Simulation summary

crystal & case & method & remark & initial-state Si 2p BE with the defect minus that without it, for one atom 1.3 Å from the defect center [eV] & initial-state Si 2p BE with the defect minus that without it, for one atom 1.4 Å from the defect center [eV] & initial-state O 1s BE with the defect minus that without it, for one atom 2.3 Å from the defect center [eV] & initial-state O 1s BE with the defect minus that without it, for one atom 2.4 Å from the defect center [eV] & initial-state O 1s BE with the defect minus that without it, for one atom 2.5 Å from the defect center [eV] & defect-induced initial-state Si 2p binding-energy shift for one atom 3.3 Å from the defect center (lower-valued of 2 site types at that distance) [eV] \\
\hline
SiO2 on Si(001) (model 2) & O vacancy (charge 0; 0.2 Å into the amorphous SiO2 from the interface; nearest its centre are Si at 1.3 Å, Si at 1.4 Å and O at 2.3 Å) in a stack & PBEsol on HSE06 geometries & atoms' shifts narrowly missed their lab check; one small model of the interface & 0.14 & -0.35 & 0.14 & 0.07 & 0.09 & 0.11 \\